Calculated properties

- La6AuAg2(10-11) [P-3m1], film thickness 8.5 Å: DFT (PBEsol) D(E) averaged from about 0.2 eV below to about 0.2 eV above EF 1.355 states/eV per atom
- scheelite-type calcium molybdenum oxide(101), film thickness 14.2 Å: HISS ionisation energy 8.0 eV
- La2Pt4ZnGa3 [P-4m2], neutral Pt monovacancy (site 3 of 3), 30 atoms/cell: WC D(E) averaged from about 0.4 eV below to about 0.4 eV above EF 0.647 states/eV per atom
- Hf2TiVO8 [Pmmm], neutral antisite vanadium on the Hf sublattice (site 2 of 2), relative to the pure elements, supercell of 36 atoms: r2SCAN+D3(BJ)-ATM energy of formation 3.7 eV